First-principles data

Task: estimate the r²SCAN+rVV10+SOC result for LiTlCl₂ in Cmcm.
Answer: hole mass (harmonic mean over directions) 1.098 m_e

Task: estimate the rMS-RPBEl result for TiSiO4 in Cmmm.
Answer: hole mass (harmonic mean over directions) 1.836 m_e

Task: estimate the BEEF-vdW result for Pb5Se4Te in R3m.
Answer: hole mass (harmonic mean over directions) 0.644 m_e

Q: What does r²SCAN+D4 give for Ba₃In₂As₄ in C2/c?
A: The hole mass (harmonic mean over directions) is 0.337 m_e.

Q: What does HSE06 give for KLi₂P in Pmmn (remark: doubtful)?
A: The hole mass (harmonic mean over directions) is 0.533 m_e.

Q: What does vdW-DF3-opt2 give for MgTa₂O₆ in Amm2 (remark: doubtful)?
A: The hole mass (harmonic mean over directions) is 3.075 m_e.

Q: What does r2SCAN give for Sr₂ZnTe₂F₂ in P-4m2 (remark: doubtful)?
A: The hole mass (harmonic mean over directions) is 0.820 m_e.

Q: What does MGGAC give for HgZn2SSe2 in Cm?
A: The hole mass (harmonic mean over directions) is 0.376 m_e.

Task: estimate the r²SCAN+D3(BJ)-ATM result for AgGa5S4Se4 in P-42m.
Answer: hole mass (harmonic mean over directions) 0.793 m_e

Task: estimate the optPBE-vdW result for CdZnAl2In2O8 in Cm (remark: doubtful).
Answer: hole mass (harmonic mean over directions) 1.438 m_e

Task: estimate the HSE12 result for Ag₂CdSiSSe₃ in Cm (remark: doubtful).
Answer: hole mass (harmonic mean over directions) 0.719 m_e

Task: estimate the SCAN result for RbAgS in P6₃/mmc.
Answer: hole mass (harmonic mean over directions) 0.232 m_e

Q: What does MVS give for TiSi₂C₃ in I-4m2?
A: The hole mass (harmonic mean over directions) is 0.720 m_e.

Q: What does mBJ give for KScS₂ in P-3m1?
A: The hole mass (harmonic mean over directions) is 0.670 m_e.

Task: estimate the r²SCAN+D3(BJ)-ATM result for In₃Ga₂AlSb₆ in Pmm2.
Answer: hole mass (harmonic mean over directions) 0.072 m_e

Q: What does r²SCAN+rVV10 give for Na₂LaO₆I in R-3?
A: The hole mass (harmonic mean over directions) is 1.999 m_e.

Task: estimate the rVV10 result for XeBr₂ in I4/mmm (remark: doubtful).
Answer: hole mass (harmonic mean over directions) 2.655 m_e

Task: estimate the r2SCAN result for CsPbSe₃ in P-1 (remark: doubtful).
Answer: hole mass (harmonic mean over directions) 0.962 m_e

Task: estimate the r²SCAN+D3(BJ)-ATM result for Mg₂Al₂S₂Se₃ in P-3m1.
Answer: hole mass (harmonic mean over directions) 0.587 m_e

Task: estimate the r2SCAN result for ScGa₂AlN₄ in Pmm2 (remark: doubtful).
Answer: hole mass (harmonic mean over directions) 1.369 m_e

Q: What does PBEsol give for Li₃AgIn₂Cl₆ in C2?
A: The hole mass (harmonic mean over directions) is 0.919 m_e and the highest zone-centre vibration of the computed cell is 344.0 cm⁻¹.

Task: estimate the HSE06+D3(BJ) result for Ga4Se5S in Cm (remark: doubtful).
Answer: hole mass (harmonic mean over directions) 0.549 m_e

Task: estimate the PBEsol result for CdPb3SeTe3 in R3m.
Answer: hole mass (harmonic mean over directions) 0.221 m_e

Q: What does SG4 give for NaInSeTe in R3m (remark: doubtful)?
A: The hole mass (harmonic mean over directions) is 0.586 m_e.